Computed values

formula & symmetry & system & theory & calculated band gap [eV] & measured \\
\hline
In1 Sb1 Te3 & - & nanosheet & PBE+D3 & 0.32 & - \\
selenium & #152 & +1.5% equibiaxial strain in (0001) & PBE+D3(BJ) & 0.60 & unstrained Se (P3121): band gap 1.8 eV (0 K) \\